- Fe14AlSi [P4/mmm], neutral Fe vacancy (site 5 of 5), 32-atom cell: PBEsol density of states within about 0.4 eV of the Fermi level 1.015 states/eV per atom, spin polarisation near the Fermi level 8.93 %, net spin moment of the cell 53.16 μB, largest spin moment on one atom 2.417 μB
- A15 CoV3, W_V defect, 1 out of 24: GAM density of states within about 0.4 eV of the Fermi level 1.155 states/eV per atom
- Ag4Au3Mg2 [C2/m, no. 12], neutral V_Ag defect (next to 4 Ag, 4 Au and 4 Mg), 36-site supercell: r2SCAN+SOC density of states within about 0.4 eV of the Fermi level 0.278 states/eV per atom
- PdNiSb [F-43m], Ge substituting for Sb, 1 in 8: BEEF-vdW density of states within about 0.4 eV of the Fermi level 0.725 states/eV per atom